Simulation summary

| Crystal | Symmetry | Functional | Result |
|---|---|---|---|
| Cd4SSe2Te | Pmm2 | PBEsol | aggregate shear-wave velocity V_S 1.656 km s⁻¹; Θ_D (elastic) 181.6 K |
| Pt3Se4Te2 | #156 | HSE06+D3(BJ) | calculated VBM–CBM gap 0.00 eV |